{"compound": "monoclinic HfO2", "system": "hydrogen-carbon pair (H_i–C_O), O site type: 3 × Hf at mean 2.08 Å, spin polarization 0 μB at q = +3 and 1 μB at q = +2, metastable minimum used for q = +2", "method": "HISS + one-dimensional multiphonon theory with HSE06 coupling", "remark": "it has rearranged away from the named sites; one charge is never the lowest (negative U); from an extrapolated curve; near or past the s-wave limit, so it only shows fast capture; such values missed their lab check badly, and real capture can be far faster", "electron capture cross section by direct multiphonon emission at 300 K for the defect in charge state +3 [cm²]": 2.9e-13}